C7H6Cl4N2O2 (space group No. 9) was studied in rVV10, where its directionally averaged hole effective mass (harmonic mean) equals 5.203 m_e.

Co2 Ir1 Rh1 Ta4 (space group No. 38) was studied in r²SCAN, where its E_form equals -0.26 eV/atom.

Within MACE-MPA-0 (machine-learned potential), Au1 Cu2 In2 Ni3 (space group No. 38) is found to have an E_form of -0.03 eV/atom.

Within PBEsol, Fe1 In5 Ru4 (space group No. 123) (external pressure of 5 GPa) is found to have an a-axis length of 3.167 Å, a lattice constant c of 15.57 Å, a density ρ of 10.99 g/cm³, a mean nearest-neighbour distance of 2.720 Å, a min. In–1NN distance of 2.701 Å and a d_max from In to its first coordination shell of 3.167 Å.

CdHgSSe (space group P3m1) was studied in AM05 (remark: without LO-TO splitting), where its maximum zone-center phonon frequency (no LO-TO splitting) equals 245 cm⁻¹.

Within PBEsol, MnRu (space group Pm-3m) is found to have a volume of 12.8 Å³ per atom.

Within HSE06, ordered MgS0.125Se0.875 (space group No. 156) is found to have a theoretical direct gap Eg,dir of 3.727 eV.

C6 Si3 Ta2 Ti1 (space group No. 156) was studied in r²SCAN, where its E_form equals -0.13 eV/atom.

Ga3 N1 Sb2 (space group No. 156) was studied in r²SCAN, where its DOS near EF (about ±0.4 eV) equals 0.184 states/eV per atom.

Within PBEsol+D3(BJ), chalcopyrite ZnSnP2 (space group No. 122) (under biaxial strain of +1% in the (001) plane) is found to have a volume of 21.9 Å³ per atom.

Within r²SCAN, low-temperature orthorhombic La2CuO4 (under biaxial strain of +3% in the (001) plane) is found to have a DOS near EF (about ±0.4 eV) of 0.138 states/eV per atom, an energy relative to the unstrained structure of 15.49 meV per atom and an average in-plane stress (tensile positive) of 6.038 GPa.

Within BEEF-vdW, Al3 Te2 (space group No. 166) is found to have a volume of 24.8 Å³ per atom.

Within r2SCAN-L, Al3 Se4 (space group No. 166) (remark: doubtful: it includes the strain energy of another functional's geometry) is found to have an E_form of -0.77 eV/atom.

Na2Nb2Se3Te (space group P3m1) was studied in LDA, where its theoretical energy band gap equals 0.42 eV.

Bi2 Ge2 S2 Te3 (space group No. 160) (under biaxial strain of +0.8% in the (0001) plane) was studied in rev-vdW-DF2, where its directionally averaged hole effective mass (harmonic mean) equals 0.446 m_e, its energy relative to the unstrained structure equals 0.761 meV per atom and its average in-plane stress (tensile positive) equals 0.568 GPa.

Within PBEsol, Cd3 S3 Se1 Zn1 (space group No. 123) is found to have a volume of 19.6 Å³ per atom.

Within HSE06, Ge3 Mo5 (space group No. 140) (under uniaxial strain of -0.75% in the [001] direction) is found to have a DOS near EF (about ±0.4 eV) of 0.489 states/eV per atom.

LaAlF6 (space group Fm-3m) (+2% uniaxial strain along [110]) was studied in PBEsol, where its theoretical direct gap Eg,dir equals 6.724 eV.

Within rVV10, B2 N3 Sc1 (space group No. 187) is found to have a theoretical energy band gap of 0.00 eV.

Co1 Pt5 Zn4 (space group No. 123) was studied in r²SCAN, where its volume equals 14.0 Å³ per atom.

Within PBEsol, Ga1 Ni4 Sb1 Zr2 (space group No. 164) (+2% strain along [1-100], no Poisson relaxation) is found to have a DOS near EF (about ±0.2 eV) of 0.564 states/eV per atom, an energy relative to the unstrained structure of 4.947 meV per atom and a σ (uniaxial, tension positive) of 5.152 GPa.

Within HSE06, Li2SiSO6 (space group R3) is found to have a bulk modulus B of 119 GPa.

Within r2SCAN+rVV10, GeAs4S7 (space group P-3m1) is found to have an electron effective mass m* of 0.24 m_e.

Cd1 Cs2 F4 (space group No. 139) was studied in PBEsol, where its c44 equals 9.20 GPa, its Poisson's ratio (Voigt–Reuss–Hill average) equals 0.329, its polycrystalline P-wave velocity equals 3.295 km s⁻¹, its transverse acoustic velocity vT in polycrystalline form equals 1.662 km s⁻¹ and its Debye characteristic temperature from elastic data equals 201.7 K.